Simulation summary

When rhenium segregated at the Cu(111)∥Ru(0001) coincidence interface (most stable site, one solute atom per 0.72 nm², matched at 13:12 surface cells, rotated by 16.1°, Ru strained by -2.7% and -2.7%) is calculated with r2SCAN (remark: an idealized interface, with no sites tried inside the Ru), the shortest Re-Ru distance from the solute is 2.46 Å, the shortest Re-Cu distance from the solute is 2.50 Å, the Bader charge of the Re solute is 0.14 e and the Voronoi volume of the Re solute is 12.5 Å³.